- tetragonal AgTl2PSe4 (I-4): r2SCAN+rVV10 shifted to the HSE06 gap RI (long-wavelength limit) 2.86, high-frequency dielectric constant 8.18, refractive index n (λ = 589 nm) 3.37, long-wavelength birefringence 0.196, birefringence at 589 nm 0.200, direct optical absorption onset E_onset at 1 μm⁻¹ 1.79 eV
- Sc12Co6Cu (Im-3): r2SCAN meta-GGA 3d-projected electron count per Sc site in the occupied bands 1.9, E_F-referenced center of mass of the occupied Sc 3d partial DOS -1.46 eV, 3d-projected electron count per Co site in the occupied bands 8.0, E_F-referenced center of mass of the occupied Co 3d partial DOS -1.93 eV, 3d-projected electron count per Cu site in the occupied bands 9.7, E_F-referenced center of mass of the occupied Cu 3d partial DOS -2.86 eV